Calculated properties

titanium aluminium carbide 312 [P6₃/mmc], dilute limit of Ge doping by DFT-r2SCAN → heat of solution of Ge on C's site 2.06 eV, heat of solution of Ge on C's site at saturation 3.45 eV, change of volume by one atom of Ge on C's site 14.0 Å³
Ti5VC4 [C2/m], dilute Ge solute by DFT-r2SCAN → heat of solution of Ge on C's site 1.30 eV, heat of solution of Ge on C's site at saturation 2.94 eV, change of volume by one atom of Ge on C's site 12.8 Å³